First-principles data

Compound; Symmetry; Method; Absorption of a small sphere in water (400 to 700 nm) [μm²/μm³]; Absorption of a small sphere in water (700 to 1350 nm) [μm²/μm³]
δ-AuSn; P63/mmc; r²SCAN; 11; 2.5
SrMg2AuSi; I4mm; r²SCAN; 16; 7.6
HfCu4Si2; P42/mnm; r²SCAN; 16; 6.1
MoNi4; I4/m; r²SCAN; 7.3; 2.5
Li3Zn2Sn4; P63/mmc; r²SCAN; 8.8; 6.7
AuZnGa4; P222; r²SCAN; 5.9; 1.5
Zr3Mn2Ga; P4/mmm; r²SCAN; 15; 3.6
BaPd4BiP2; P4/mmm; r²SCAN; 26; 6.6
LaCuZnAl2; Imm2; r²SCAN; 16; 6.2
MnPd3Au2; Cmmm; r²SCAN; 16; 5.7
Zn3GaAl; C2/m; r²SCAN; 4.8; 1.5
CaCuAs2; Cmcm; r²SCAN; 19; 5.4